First-principles data

Within r2SCAN meta-GGA, Se-doped SiGe (F-43m, 3.7×10²⁰ cm⁻³, 1.56% of Ge sites substituted) (ordered alloy, periodically repeated neutral dopants, lattice constants fixed at the undoped r2SCAN values, no SOC) (remark: not checked against measurements; its carriers are neither clearly free nor bound) is found to have a theoretical mean energy of the impurity band in the gap (above the valence band edge) of 0.67 eV, a theoretical bottom of the impurity band in the gap (above the valence band edge) of 0.32 eV, a theoretical top of the impurity band in the gap (above the valence band edge) of 0.79 eV, a filling of the impurity band in the gap of 95 %, a share on Se of the impurity band in the gap of 13 % and a share on Se's neighbors of the impurity band in the gap of 34 %.
substitutionally doped 2H-MoTe2 (P63/mmc, I on Te, site fraction 6.25%, N_I = 1.6×10²¹ cm⁻³) (bulk layered crystal, periodic neutral dopants, undoped r2SCAN+rVV10 lattice, site symmetry 3m, no SOC) was studied in LAK on r²SCAN+rVV10 geometries (remark: not checked against measurements; another form is close in energy, and other methods may prefer it; its carriers are neither clearly free nor bound), where its theoretical mean energy of the impurity band in the gap (above the valence band edge) equals 0.79 eV, its theoretical bottom of the impurity band in the gap (above the valence band edge) equals 0.46 eV, its theoretical top of the impurity band in the gap (above the valence band edge) equals 1.30 eV, its filling of the impurity band in the gap equals 47 %, its share on I of the impurity band in the gap equals 3 % and its share on I's neighbors of the impurity band in the gap equals 66 %.
Zn2SnO4 (P4122) with Sb on 6.25% of the Zn sites (1.5×10²¹ cm⁻³) (periodic array of neutral dopants, site beside 4 O, at the undoped r2SCAN lattice, site symmetry 2, no spin-orbit coupling) was studied in LAK on r²SCAN geometries (remark: not checked against measurements), where its theoretical mean energy of the impurity band in the gap (above the valence band edge) equals 1.08 eV, its theoretical bottom of the impurity band in the gap (above the valence band edge) equals 0.73 eV, its theoretical top of the impurity band in the gap (above the valence band edge) equals 1.16 eV, its filling of the impurity band in the gap equals 100 %, its share on Sb of the impurity band in the gap equals 29 % and its share on Sb's neighbors of the impurity band in the gap equals 47 %.
Si-substituted 2H-WSe2 (P63/mmc, 2.08% of Se replaced, N_Si = 6.7×10²⁰ cm⁻³) (neutral dopants periodically arranged in the layered bulk, cell fixed to the undoped r2SCAN+rVV10 one, spin-orbit interaction omitted) was studied in TASK on r²SCAN+rVV10 geometries (remark: not checked against measurements), where its theoretical mean energy of the impurity band in the gap (above the valence band edge) equals 0.86 eV, its theoretical bottom of the impurity band in the gap (above the valence band edge) equals 0.81 eV, its theoretical top of the impurity band in the gap (above the valence band edge) equals 0.99 eV, its filling of the impurity band in the gap equals 0.0 %, its share on Si of the impurity band in the gap equals 27 % and its share on Si's neighbors of the impurity band in the gap equals 26 %.